* In₆WO₁₂(0001) (R-3)/PtF₄(100) (Fdd2) stack: r2SCAN+rVV10 separation work 0.86 J/m2, shortest film–substrate distance 2.00 angstrom, interface dipole (ID) -2.43 eV
* MgPd(111) (Pm-3m)/PtIn₂(111) (Fm-3m) stack: r2SCAN+rVV10 separation work 3.11 J/m2, shortest film–substrate distance 2.75 angstrom, Φ(film) − Φ(substrate) 0.13 eV
* P-421m BaS3(001) on Pnna GeAsSe(001): r2SCAN+rVV10 separation work 0.20 J/m2, shortest film–substrate distance 3.19 angstrom, interface dipole (ID) 0.07 eV
* NbAu₂(10-11) (P6/mmm)/TaS₂(0001) (P6₃/mmc) stack: r2SCAN+rVV10 separation work 1.40 J/m2, shortest film–substrate distance 2.36 angstrom, Φ(film) − Φ(substrate) -1.36 eV